Computed values

Calculations on the neutral Ir vacancy in Ir3Si5 (P21/c) with DFT (r2SCAN) yield a change of the net moment by a vacancy of 0.00 μB.
With the study of adsorption in the RPA (on RPBE's orbitals and r2SCAN's structures), we obtain for the (011) surface of NaMgBO3 (C2/c) (sites: 1) an adsorption energy of H2O in the RPA of -1.02 eV.
With DFT (r2SCAN), we obtain for Ru2TaHf(1 1 0) surface (Fm-3m) a surface energy of 2.08 J/m².
With r2SCAN+rVV10, we obtain for WCd7Hg8Te8S8 (P1) a bulk modulus of 30 GPa.